Ag2HgSnI6 (P1) / r²SCAN+rVV10 / ΔE_f: -0.34 eV/atom